ZnSnAs2 [R3m], As-site Se (next to 1 Sn and 3 Zn), 25% Se-doped
functional: DFT (PBE)
DOS within ~0.4 eV of E_F: 0.303 states/eV per atom

GaBSb2 [P3m1], neutral vacancy on the Ga sublattice (site 2 of 2), 32-atom supercell
functional: DFT (PBEsol)
DOS within ~0.4 eV of E_F: 0.160 states/eV per atom

NaLiBa5CaN2 [Amm2]
functional: DFT (PBE)
DOS within ~0.4 eV of E_F: 0.753 states/eV per atom

V6BiSb3 [R3m]
functional: rev-vdW-DF2
DOS within ~0.4 eV of E_F: 0.867 states/eV per atom

TaTi3Si4 [Pmmm], Ti-site Nb (site 1 of 3), site fraction 1/12
functional: DFT (PBE)
DOS within ~0.4 eV of E_F: 0.606 states/eV per atom

MoP [Amm2], under +2% of biaxial strain in the (10-10) plane
functional: DFT (PBE)
DOS within ~0.4 eV of E_F: 0.415 states/eV per atom

Zr4Nb2C3N3 [Pm]
functional: DFT (PBEsol)
DOS within ~0.4 eV of E_F: 0.286 states/eV per atom

ThReB4 [Cmmm], Re-site Fe, site fraction 1/4
functional: DFT (PBEsol)
DOS within ~0.4 eV of E_F: 0.344 states/eV per atom
M_tot per cell: 0.001 μB
highest spin magnetic moment among all atomic sites: 0.001 μB